[r2SCAN meta-GGA] PrY3Cu8P8 in I4mm: total magnetic moment per atom = 0.12 μ_B/atom
[DFT (PBEsol)] ordered OsSi0.75Ge0.25 in R3: polycrystalline Poisson's ratio ν (Hill average) = 0.340, isotropic aggregate V_P = 4.900 km/s, v_t (polycrystal) = 2.415 km/s, θ_D^el = 337.4 K
[HISS] HfTiMoNi in F-43m, (110) slab, 6.6 Å thick: E_vac − E_F = 4.42 eV
[r2SCAN meta-GGA] Ti5RhPd4 in P4/mmm, (110) slab, 8.0 Å thick: computed band-gap energy = 0.00 eV